crystal; system; method; remark; neutral SiCl removal energy at frozen geometry [eV]
Si(111) with one chemisorbed chlorine atom on every atop site; recoil ejection of SiCl from the surface, kick 25° from the outward normal at a random open azimuth to the group SiCl as a whole, which has 3 Si-Si bonds to the surface and whose Si lies 2.06 Å below the highest atom, 1.15 nm² cell at 0 K; PBEsol on r2SCAN geometries; the same calculation in r2SCAN missed its lab check on differences between elements' cohesive energies; 5.94